{"formula": "Ru3Bi5", "sg": "P21/m, No. 11", "xc": "r²SCAN+rVV10", "ΔEf [eV/atom]": 0.2}